Crystal	Symmetry	Case	Theory	Result
Bi2PtSe	R-3m	-	DFT-PBEsol	wavenumber of the lowest-lying optical phonon at the Brillouin zone centre (negative if imaginary) 74.38 cm⁻¹
Rb2Te5	C2/m	(110)-oriented surface, 13.5 Å thick layer	DFT-HSE06	calculated direct band gap 1.558 eV